{"compound": "TiNiC", "space_group": "P-62m", "method": "LDA (VWN)", "calculated band gap [eV]": 0.00}
{"compound": "Na2YBiTe4", "space_group": "P2/m", "system": "-1% biaxial strain in the (100) plane", "method": "GW (G0W0 from r²SCAN)", "calculated band gap [eV]": 2.21}
{"compound": "Nb5Fe", "space_group": "Cmmm", "system": "on the lattice of V5Fe", "method": "HSE06", "calculated band gap [eV]": 0.00}
{"compound": "Sc6WO12", "space_group": "R-3", "method": "TPSSh", "calculated band gap [eV]": 4.27}